Computed values

HSE06 run on PtSc6Se2 (P-62m) finished: calculated band gap Eg = 0.0 eV
MS2 run on Zr6CrAs2 (P-62m), at 5 GPa finished: DOS near EF (about ±0.2 eV) = 0.796 states/eV per atom
LDA run on NiCo3 (Pm-3m), under an applied pressure of 8 GPa finished: DOS near EF (about ±0.2 eV) = 1.060 states/eV per atom, average band velocity magnitude at EF = 2.958 10⁵ m/s, spin polarization around the Fermi energy = -71.28 %, maximum site-projected spin moment = 1.666 Bohr magnetons
r2SCAN run on WCaS4 (I4_1/a) finished: V/N = 24 Å3/atom
PBEsol run on Zr4CrN5 (R-3m), +2.4% uniaxial strain along [0001] finished: cell parameter a = 3.163 angstrom, lattice parameter c = 38.83 angstrom, theoretical density = 7.212 g/cm^3, average nearest-neighbour interatomic distance = 2.221 angstrom, d_min(N–first shell) = 2.118 angstrom, longest N bond length in the first coordination shell = 2.289 angstrom
LDA run on CuCo3Nb2 (R-3m) finished: DOS near EF (about ±0.2 eV) = 1.396 states/eV per atom
PET-OMat-S (machine-learned potential) run on YCu4Ga (Cmmm) (remark: without LO-TO splitting) finished: maximum zone-center phonon frequency (no LO-TO splitting) = 262 cm^-1
TM run on Kr (Fm-3m), at 4.5 GPa finished: calculated band gap Eg = 7.7 eV; vs expt.: Kr (solid) at ambient pressure: band gap = 11.6 eV (between occupied and unoccupied single-particle bands)
optB86b-vdW run on VLiCs2I6 (P-3m1) finished: DOS near EF (about ±0.2 eV) = 0.704 states/eV per atom, spin polarization around the Fermi energy = 100 %, maximum site-projected spin moment = 1.969 Bohr magnetons
MS0 run on Cs2NiBrCl5 (I4mm), -1.2% biaxial strain in the (001) plane finished: calculated band gap Eg = 1.2 eV
HSE06+BSE run on rhombohedral lead(II) zirconate (R3c) finished: reflectance R at λ = 589 nm = 19.04 %, 589 nm refractive index = 2.548; vs expt.: PbZrO3 (Pbam): refractive index = 2.2 (at 589 nm, greatest principal value)
SCAN+rVV10 run on GaZnRu2 (I4/mmm) finished: DOS near EF (about ±0.4 eV) = 0.880 states/eV per atom